compound	space group	system	theory	remark	net spin on the atom (in its Voronoi cell) [electrons]
zinc-blende SiGe	F-43m	Sn on Ge's site next to a vacancy of Si, an ordered alloy, charge 0, spin 1, about C3v symmetry, nucleus: Ge with 4 Si at 2.40 to 2.44 Å, 4.04 Å from the atom with the most spin, mean of 3 alike	DD-PBE0 on HSE06 geometries	the ground state is unsure; probably depends on the cell's size	0.019